First-principles data

vdW-DF-C09 gives ScZnGe in P-62m a lowest optical phonon at the zone centre (negative if imaginary) of 87.87 cm⁻¹.

In the lab, unstrained MgGeO3 (phase not stated) shows a refractive index of 1.759 (at 589 nm, greatest principal value). DFT (PBEsol) predicts that orthorhombic perovskite MgGeO3 (+1% biaxial strain in (001), no Poisson relaxation) has a lowest optical phonon at the zone centre (negative if imaginary) of -60.41 cm⁻¹, a mean electronic relative permittivity of 4.106 and a long-wavelength refractive index (mean over directions) of 2.026.